| Formula | Case | Method | Remark | Result |
|---|---|---|---|---|
| aqueous-phase ligand exchange [Sn(H$_{2}$PO$_{4}$)(H$_{2}$O)$_{4}$]⁺ + H$_{2}$PO$_{4}$⁻ → [Sn(H$_{2}$PO$_{4}$)$_{2}$(H$_{2}$O)] + 3 H$_{2}$O | ligand, in any protonation state: phosphate | DLPNO-CCSD(T)/CBS//B3LYP-D4 plus ωB97M-V/SMD solvation with no outer waters | the same calculation in ωB97M-V/SMD missed its lab check; the method's mean absolute error on like measurements is 9.5 log units | log10 K$_{assoc}$ at T = 25 °C 12.2 |
| formation of [Fe(C$_{7}$H$_{5}$O$_{2}$)(H$_{2}$O)$_{5}$]²⁺ from [Fe(H$_{2}$O)$_{6}$]³⁺ and C$_{7}$H$_{5}$O$_{2}$⁻ in aqueous solution with release of H$_{2}$O | ligand, in any protonation state: benzoate | ωB97M-V/SMD//B3LYP-D4 with 12 explicit outer waters | this method missed its lab check; the method's mean absolute error on like measurements is 2.5 log units | log10 K$_{assoc}$ at T = 25 °C 6.8; standard reaction Gibbs energy at 25 °C -38.6 kJ mol⁻¹ |
| the aqueous equilibrium [Ag(C3H4N2)(H2O)2]⁺ + C3H4N2 ⇌ [Ag(C3H4N2)2]⁺ + 2 H2O | ligand, in any protonation state: pyrazole | ωB97M-V/SMD//B3LYP-D4 with 12 explicit outer waters | this method missed its lab check; the method's mean absolute error on like measurements is 2.5 log units | log10 K$_{assoc}$ at T = 25 °C 2.4; standard reaction Gibbs energy at 25 °C -14.0 kJ mol⁻¹ |
| the aqueous equilibrium [Cd(H2O)7]²⁺ + Br⁻ ⇌ [CdBr(H2O)5]⁺ + 2 H2O | - | DLPNO-CCSD(T)/CBS//B3LYP-D4 plus ωB97M-V/SMD solvation with no outer waters | the same calculation in ωB97M-V/SMD missed its lab check; the method's mean absolute error on like measurements is 9.5 log units | log10 K$_{assoc}$ at T = 25 °C 12.4 |
| binding of Br⁻ to [Sr(H$_{2}$O)$_{9}$]²⁺ in water to give [SrBr(H$_{2}$O)$_{6}$]⁺ and 3 H$_{2}$O | - | ωB97M-V/C-PCM//B3LYP-D4 with no outer waters | the same calculation in ωB97M-V/SMD missed its lab check | log10 K$_{assoc}$ at T = 25 °C -1.4 |
| complexation reaction [Sc(C$_{2}$O$_{4}$)(H$_{2}$O)$_{5}$]⁺ + C$_{2}$O$_{4}$²⁻ → [Sc(C$_{2}$O$_{4}$)$_{2}$(H$_{2}$O)$_{3}$]⁻ + 2 H$_{2}$O in water | ligand, in any protonation state: oxalate | PBE0-D3(BJ)/SMD//B3LYP-D4 with 12 explicit outer waters | the same calculation in ωB97M-V/SMD missed its lab check; the method's mean absolute error on like measurements is 3.3 log units | log10 K$_{assoc}$ at T = 25 °C 6.8 |
| [Zn(C$_{3}$H$_{4}$N$_{2}$)$_{2}$(H$_{2}$O)$_{4}$]^2+ + C$_{3}$H$_{4}$N$_{2}$ <=> [Zn(C$_{3}$H$_{4}$N$_{2}$)$_{3}$(H$_{2}$O)$_{3}$]^2+ + H$_{2}$O (aqueous) | ligand, in any protonation state: imidazole | PBE0-D3(BJ)/SMD//B3LYP-D4 with 12 explicit outer waters | the same calculation in ωB97M-V/SMD missed its lab check; the method's mean absolute error on like measurements is 3.3 log units | log10 K$_{assoc}$ at T = 25 °C 4.0 |
| formation of [Ce(H$_{2}$PO$_{2}$)(H$_{2}$O)$_{7}$]²⁺ from [Ce(H$_{2}$O)$_{8}$]³⁺ and H$_{2}$PO$_{2}$⁻ in aqueous solution with release of H$_{2}$O | ligand, in any protonation state: hypophosphite | ωB97M-V/C-PCM//B3LYP-D4 with no outer waters | the same calculation in ωB97M-V/SMD missed its lab check | log10 K$_{assoc}$ at T = 25 °C 13.6 |
| reaction [Ce(C$_{3}$H$_{3}$O$_{4}$)(OH)(H$_{2}$O)$_{6}$]²⁺ + C$_{3}$H$_{2}$O$_{4}$²⁻ ⇌ [Ce(C$_{3}$H$_{2}$O$_{4}$)$_{2}$(H$_{2}$O)$_{4}$] + 3 H$_{2}$O in aqueous solution | ligand, in any protonation state: malonate | LC-ωPBE-D3(BJ)/SMD//B3LYP-D4 with no outer waters | the same calculation in ωB97M-V/SMD missed its lab check; the method's mean absolute error on like measurements is 10.4 log units | log10 K$_{assoc}$ at T = 25 °C 20.8 |
| formation of [Cr(C$_{2}$H$_{4}$NO$_{2}$)$_{2}$(H$_{2}$O)$_{2}$]⁺ from [Cr(C$_{2}$H$_{4}$NO$_{2}$)(H$_{2}$O)$_{4}$]²⁺ and C$_{2}$H$_{4}$NO$_{2}$⁻ with release of 2 H$_{2}$O in aqueous solution | ligand, in any protonation state: glycinate | ωB97M-V/SMD//B3LYP-D4 with 12 explicit outer waters | this method missed its lab check; the method's mean absolute error on like measurements is 2.5 log units | log10 K$_{assoc}$ at T = 25 °C 8.5; standard reaction Gibbs energy at 25 °C -48.3 kJ mol⁻¹ |
| displacement of one H$_{2}$O from [Cu(C$_{5}$H$_{7}$O$_{2}$)(H$_{2}$O)] by C$_{5}$H$_{7}$O$_{2}$⁻ to yield [Cu(C$_{5}$H$_{7}$O$_{2}$)$_{2}$]⁻ in water | ligand, in any protonation state: acetylacetonate | ωB97M-V/C-PCM//B3LYP-D4 with no outer waters | the same calculation in ωB97M-V/SMD missed its lab check | log10 K$_{assoc}$ at T = 25 °C 5.3 |
| displacement of 2 H$_{2}$O from [Cu(H$_{2}$O)$_{6}$]²⁺(aq) by C$_{10}$H$_{8}$N$_{2}$(aq) to form [Cu(C$_{10}$H$_{8}$N$_{2}$)(H$_{2}$O)$_{4}$]²⁺(aq) | ligand, in any protonation state: 2,2′-bipyridine | PBE0-D3(BJ)/SMD//B3LYP-D4 with 12 explicit outer waters | the same calculation in ωB97M-V/SMD missed its lab check; the method's mean absolute error on like measurements is 3.3 log units | log10 K$_{assoc}$ at T = 25 °C 15.1 |
| solution equilibrium [Ir(H$_{2}$O)$_{6}$]^3+ + C$_{5}$H$_{7}$O$_{2}$^- <=> [Ir(C$_{5}$H$_{7}$O$_{2}$)(H$_{2}$O)$_{4}$]^2+ + 2 H$_{2}$O with water as the solvent | ligand, in any protonation state: acetylacetonate | LC-ωPBE-D3(BJ)/SMD//B3LYP-D4 with no outer waters | the same calculation in ωB97M-V/SMD missed its lab check; the method's mean absolute error on like measurements is 10.4 log units | log10 K$_{assoc}$ at T = 25 °C 29.5 |
| the aqueous equilibrium [Ga(C2O4)2(H2O)2]⁻ + C2O4²⁻ ⇌ [Ga(C2O4)3]³⁻ + 2 H2O | ligand, in any protonation state: oxalate | ωB97M-V/C-PCM//B3LYP-D4 with no outer waters | the same calculation in ωB97M-V/SMD missed its lab check | log10 K$_{assoc}$ at T = 25 °C 21.6 |
| aqueous-phase ligand exchange [Zn(C$_{5}$H$_{7}$O$_{2}$)(H$_{2}$O)$_{4}$]⁺ + C$_{5}$H$_{7}$O$_{2}$⁻ → [Zn(C$_{5}$H$_{7}$O$_{2}$)$_{2}$(H$_{2}$O)$_{2}$] + 2 H$_{2}$O | ligand, in any protonation state: acetylacetonate | LC-ωPBE-D3(BJ)/SMD//B3LYP-D4 with no outer waters | the same calculation in ωB97M-V/SMD missed its lab check; the method's mean absolute error on like measurements is 10.4 log units | log10 K$_{assoc}$ at T = 25 °C 11.9 |
| complex formation equilibrium [Mo(H$_{2}$O)$_{6}$]³⁺ + C$_{2}$H$_{6}$O$_{7}$P$_{2}$²⁻ ⇄ [Mo(C$_{2}$H$_{6}$O$_{7}$P$_{2}$)(H$_{2}$O)$_{4}$]⁺ + 2 H$_{2}$O in aqueous medium | ligand, in any protonation state: 1-hydroxyethane-1,1-diphosphonate | PBE0-D3(BJ)/SMD//B3LYP-D4 with 12 explicit outer waters | the same calculation in ωB97M-V/SMD missed its lab check; the method's mean absolute error on like measurements is 3.3 log units | log10 K$_{assoc}$ at T = 25 °C 9.5 |